## ordered W0.5Mo0.5S2, two-dimensional crystal, strained -0.75% along both in-plane axes
DFT (PBE) results
valence band maximum below the vacuum level: 5.78 eV